Simulation summary

HSE06 gives Ni_Al in AlN (charge -2, spin 1/2, about Cs symmetry, nucleus: N with 3 Al at 1.82 Å and 1 Ni at 2.06 Å, 2.06 Å from the atom with the most spin) a principal ¹⁴N hyperfine value (smallest in size) of 3.69 MHz, a principal ¹⁴N hyperfine value (middle in size) of 3.74 MHz, a principal ¹⁴N hyperfine value (largest in size) of 7.04 MHz and a core-polarization part of the isotropic ¹⁴N hyperfine coupling of -0.26 MHz.